Crystal	Space group	Case	Method	Remark	Result
Ni2Cu	I41/amd	-	MACE-MPA-0 (machine-learned potential)	-	volume 11.3 Å³ per atom
Zr2TiO4	Fmmm	-	DFT (r2SCAN)	doubtful	extinction coefficient at 589 nm 3.648
La2PdGa10	-	(101)-oriented film, ≈13-Å-thick layer, indices in the ordered crystal's lattice basis	hybrid DFT (HSE06)	-	theoretical band gap 0.00 eV
InGa4Al3N8	Pm	-	DFT (r2SCAN)	-	theoretical widest gap near the Fermi level 2.379 eV; theoretical gap between filled and empty levels 2.379 eV
Ti7WC6N2	Pm	Hf-on-Ti substitution (site 1 of 7), 1 out of 14	r2SCAN+rVV10	-	substitution energy 0.25 eV
K2NiF4-type C2S	-	vanadium-on-Ca substitution, 1 out of 10	DFT (r2SCAN)	-	substitution energy 3.70 eV
Sr2GaNbO6	I4/m	(100) surface, 11.1 Å film	DFT-PBEsol	-	ionization potential 5.93 eV
Hf4S4Se3Te	P3m1	As-on-S substitution (site 1 of 4), 1 out of 12	TPSS	-	density of states within about 0.4 eV of the Fermi level 0.208 states/eV per atom
TaTi2Si3	P2/m	(100) surface, 11.2 Å film	hybrid DFT (HSE06)	doubtful: it includes the strain energy of another functional's geometry	surface energy 1.89 J/m²
LaPdGa2Al4	P4/mmm	Cu-on-Pd substitution, 1 out of 4	DFT (r2SCAN)	-	density of states within about 0.4 eV of the Fermi level 0.212 states/eV per atom
Ba3Au2Ge4	-	(001)-oriented film, around 9 Å in thickness, indices relative to the ordered structure's axes, outermost Ba exchanged for Sr	DFT-PBEsol	-	work function 3.62 eV
WMo2CrN4	P-6m2	(11-20) surface, 4.2 Å thick film	DFT (r2SCAN)	-	work function 4.15 eV
Zr2TiSi2	P4/mbm	-	DFT-PBEsol	-	theoretical band gap 0.00 eV
Ti2Rh3	I4/mmm	(001) surface, 14.9 Å thick film	rMS-RPBEl	-	work function 4.05 eV
Ti4WIn3	P4/mmm	neutral In on the W site, calculated in a cell of 32 atoms	DFT (LDA)	-	density of states within about 0.4 eV of the Fermi level 0.827 states/eV per atom
Ti5SbP2	I4/mcm	Cl substituting for P, 25% Cl	DFT (r2SCAN)	-	lattice constant a 6.606 Å; lattice constant c 11.71 Å; mean distance from the doped site to its 9 nearest neighbours 2.635 Å; change in volume per atom 0.861 %
CuGaSnSe4	I-4	-	DFT (r2SCAN)	-	lattice constant a 5.609 Å; lattice constant c 11.19 Å
CaAg2S2	P-3m1	(11-20) surface, 4.1 Å thick film	GW (G0W0 from r2SCAN)	-	theoretical band gap 3.08 eV
Y8C3Se4O	R-3m	-	DFT (r2SCAN)	-	lattice constant a 7.481 Å; lattice constant c 19.54 Å
Al2Ga4P5As	P1	-	hybrid DFT (HSE06)	-	volume 20.8 Å³ per atom
LiNiH3	R-3m	-	DFT-PBEsol	-	theoretical band gap 0.00 eV
Ni3Au2In2	R-3m	-	DFT-PBEsol	-	volume 15.4 Å³ per atom
Co7Pt	Fm-3m	Pd-on-Pt substitution, 1 out of 4	DFT (r2SCAN)	-	lattice constant a 7.175 Å; mean distance from the doped site to its 12 nearest neighbours 2.535 Å; change in volume per atom -0.247 %
Sc6Al2N	Fm-3m	-	PET-OMAD-S (machine-learned potential)	-	formation energy -0.75 eV per atom